Simulation summary

rev-vdW-DF2 gives adsorbed SiH2Cl2 on Mo(321) (remark: this method missed its lab check on binding energies; some starts fell apart, so it may be short-lived) a Gibbs adsorption energy within the harmonic approximation at 200 °C and 10 Pa of 0.36 eV, a Gibbs adsorption energy within the harmonic approximation at 300 °C and 10 Pa of 0.60 eV and a Gibbs adsorption energy within the harmonic approximation at 400 °C and 10 Pa of 0.84 eV.